[r2SCAN] PdAuSe4 [C2/m]: ΔHf = -0.14 eV/atom
[r2SCAN] Mg3B7O13S [I-4c2]: ΔHf = -2.59 eV/atom